Computed values

hydroxylated α-cristobalite SiO2(101) (single silanols, 4.9 OH/nm²), band of the O-H stretch of OH bonded to Sn (3 modes per cell) at the reacting site before the step Sn-O-H* + HfCl4 → Sn-O-HfCl3* + HCl (earlier: SnCl4 binds at O-H and loses Cl as HCl, then H2O replaces the grafted group's Cl with OH, releasing HCl (three times)), cell area 1.6 nm²; rev-vdW-DF2 (remark: not checked against measurements); IR intensity per cell with the field normal to the surface 56 km/mol